Simulation summary

Task: estimate the r²SCAN result for hexagonal ZrScN (P-6m2) ((11-20) in-plane biaxial strain of +1.5%, no out-of-plane cell relaxation).
Answer: lowest zone-center optical phonon frequency (negative if imaginary) 42.05 cm⁻¹

Q: What does r²SCAN give for tetragonal Ga2CS (I-42d) ((100) biaxial strain, ε = -2.4%)?
A: The calculated minimum direct band gap is 1.851 eV.